Calculated properties

[rev-vdW-DF2//r2SCAN+rVV10] non-crystalline RuO2 skin on Ru(0001) carrying 3.8 OH groups per nm² (native oxide of ruthenium, modelled), reaction O-H* + Ru(tmm)(CO)3 → O-Ru(CO)3(tmm·H)* (Ru(tmm)(CO)3 = tricarbonyl(trimethylenemethane)ruthenium) at a full inhibitor layer of butanethiol (bound by BuSH + OH* → C4H9S* + H2O; 3.8 per nm²), less one molecule per cell,, supercell area of 1.57 nm² (remark: not checked against measurements; a higher saddle may lie on the way; an unconfirmed saddle; its electronic state is in doubt; one patch of a glass that a learned potential made; the reference layer relaxed to a lower form): transition-state energy (relative to the separated reactants) = 1.38 eV, activation barrier (from the adsorbed state) = 1.88 eV, shift of the transition-state energy by the inhibitor (inhibited less uninhibited surface, each at its best site) = 1.28 eV
[PBE0-D3(BJ)//ωB97X-D3(BJ)] the gas-phase dissociative ionization e⁻ + Mo(C2H4)(CO)3 → Mo(C2H4)(CO)2 + CO⁺ + 2 e⁻ (remark: not checked against measurements): thermochemical threshold energy at 0 K = 16.02 eV
[transition-state theory on optB88-vdW//r2SCAN+rVV10] amorphous MoO3 with 4.1 OH per nm² (a model of molybdenum's native oxide), reaction [C4H9S]* + HfCl4 → Cl* + [C4H9S]HfCl3 at a full inhibitor layer of butanethiol (bound by BuSH + OH* → C4H9S* + H2O; 4.1 per nm²), 1.46 nm² cell, gas at 10 Pa (remark: not checked against measurements; from a constrained structure, not a true saddle; one patch of a glass that a learned potential made; the products lie above the transition state; the separated products may be too high; with estimated vibrations): log10 of the net rate per site in s⁻¹, ignoring competing reactions (150 °C) = -6.9, log10 of the net rate per site in s⁻¹, ignoring competing reactions (250 °C) = -5.6, log10 of the net rate per site in s⁻¹, ignoring competing reactions (350 °C) = -4.8
[GGA-PBEsol] monoclinic Ni3Bi2S2 [C2/m, #12], structure relaxed with r2SCAN, axes chosen so that a > b > c: product ρλ of resistivity and mean free path (constant mean free path, from the conductivity's mean over directions) = 20.9 ×10⁻¹⁶ Ω m²